1. SrTiN2 in P4/nmm: r²SCAN mass per unit volume 4.68 g cm⁻³, E_hull (compound itself excluded from the hull) -134 meV atom⁻¹, energy of cohesion 5.62 eV per atom
2. lutetium hafnium oxide (Lu4Hf3O12) in P-1: r²SCAN mass per unit volume 9.88 g cm⁻³, E_hull (compound itself excluded from the hull) -20 meV atom⁻¹, energy of cohesion 7.56 eV per atom
3. ordered Hf0.5Zr0.5S in R-3m: r2SCAN+rVV10 mass per unit volume 8.01 g cm⁻³, E_hull (compound itself excluded from the hull) 365 meV atom⁻¹, energy of cohesion 6.16 eV per atom, DOS at the Fermi level 0.59 per eV per atom
4. AsNaO6Te in P-31c: r²SCAN mass per unit volume 4.78 g cm⁻³, E_hull (compound itself excluded from the hull) -60 meV atom⁻¹, energy of cohesion 3.97 eV per atom
5. wurtzite cadmium oxide: r²SCAN mass per unit volume 6.56 g cm⁻³, E_hull (compound itself excluded from the hull) 78 meV atom⁻¹, energy of cohesion 3.13 eV per atom [lab value: CdO (Fm-3m): cohesive energy = 148 kcal/mol; CdO (rock-salt, Fm-3m): density = 8.15 g/cm³]
6. TlBS2 in R-3m: r²SCAN mass per unit volume 5.42 g cm⁻³, E_hull (compound itself excluded from the hull) -29 meV atom⁻¹, energy of cohesion 4.10 eV per atom
7. NaScSnO4 in Pmc21: r2SCAN+rVV10 mass per unit volume 5.04 g cm⁻³, E_hull (compound itself excluded from the hull) 6 meV atom⁻¹, energy of cohesion 5.55 eV per atom
8. niobium nickel phosphide (NbNi4P2) in P4_2/mnm: r²SCAN mass per unit volume 7.99 g cm⁻³, E_hull (compound itself excluded from the hull) -19 meV atom⁻¹, energy of cohesion 5.21 eV per atom, DOS at the Fermi level 0.64 per eV per atom
9. ordered ZnSnSb1.5P0.5 in C2: r²SCAN mass per unit volume 5.47 g cm⁻³, E_hull (compound itself excluded from the hull) 22 meV atom⁻¹, energy of cohesion 2.69 eV per atom
10. zinc-blende CdS in F-43m: r2SCAN+rVV10 mass per unit volume 4.79 g cm⁻³, E_hull (compound itself excluded from the hull) -393 meV atom⁻¹, energy of cohesion 2.99 eV per atom [lab value: density = 4.82 g/cm³ (cubic); CdS (P63mc): cohesive energy = 131.6 kcal/mol]
11. scandium chromium carbide (ScCrC2) in Pmmn: r²SCAN mass per unit volume 4.87 g cm⁻³, E_hull (compound itself excluded from the hull) 21 meV atom⁻¹, energy of cohesion 6.05 eV per atom, DOS at the Fermi level 0.18 per eV per atom
12. ScMgNi2Ge2 in P21/m, no spin: r²SCAN mass per unit volume 6.07 g cm⁻³, energy of cohesion 4.40 eV per atom, DOS at the Fermi level 0.495 per eV per atom
13. cadmium manganese selenide (CdMn4Se8) in F-43m: r²SCAN mass per unit volume 5.32 g cm⁻³, E_hull (compound itself excluded from the hull) 40 meV atom⁻¹, energy of cohesion 3.33 eV per atom, DOS at the Fermi level 0.38 per eV per atom
14. CdCu2Se4Si in Pmn2_1: r²SCAN mass per unit volume 5.40 g cm⁻³, E_hull (compound itself excluded from the hull) -2 meV atom⁻¹, energy of cohesion 3.43 eV per atom
15. gallium titanium oxide (Ga2TiO5) in Cmcm: r2SCAN+rVV10 mass per unit volume 5.04 g cm⁻³, E_hull (compound itself excluded from the hull) 48 meV atom⁻¹, energy of cohesion 5.71 eV per atom
16. CuInTeS in I212121: r²SCAN mass per unit volume 5.51 g cm⁻³, E_hull (compound itself excluded from the hull) 49 meV atom⁻¹, energy of cohesion 3.33 eV per atom
17. CNb3Si in Cmcm: r²SCAN mass per unit volume 7.35 g cm⁻³, E_hull (compound itself excluded from the hull) -1 meV atom⁻¹, energy of cohesion 7.03 eV per atom, DOS at the Fermi level 0.44 per eV per atom
18. Ba2O7Si2Zn in P-42_1m: r2SCAN+U mass per unit volume 4.62 g cm⁻³ [lab value: Ba2O7Si2Zn (C2/c): density = 4.75 g/cm³ (Eu-doped)]
19. CePt2Au3 intermetallic in Imm2: r²SCAN mass per unit volume 16.20 g cm⁻³, E_hull (compound itself excluded from the hull) -9 meV atom⁻¹, energy of cohesion 4.94 eV per atom, DOS at the Fermi level 0.38 per eV per atom
20. lithium titanium oxide (Li5Ti8O16) in P1: r2SCAN+rVV10 mass per unit volume 4.04 g cm⁻³, E_hull (compound itself excluded from the hull) 7 meV atom⁻¹, energy of cohesion 6.28 eV per atom, DOS at the Fermi level 0.11 per eV per atom
21. calcium iridium oxide (Ca2Ir3O8) in R-3m, spin-paired calculation: r²SCAN mass per unit volume 7.71 g cm⁻³, energy of cohesion 5.33 eV per atom, DOS at the Fermi level 0.668 per eV per atom
22. strontium praseodymium indium telluride (Sr2PrInTe5) in Cmc2_1: r2SCAN+rVV10 mass per unit volume 5.66 g cm⁻³, E_hull (compound itself excluded from the hull) 29 meV atom⁻¹
23. bismuth dioxide in C2/c: r2SCAN+rVV10 mass per unit volume 9.54 g cm⁻³, E_hull (compound itself excluded from the hull) -13 meV atom⁻¹, energy of cohesion 3.92 eV per atom
24. Zn2AlO2N in Cmc21: r²SCAN mass per unit volume 5.00 g cm⁻³, E_hull (compound itself excluded from the hull) 10 meV atom⁻¹, energy of cohesion 4.53 eV per atom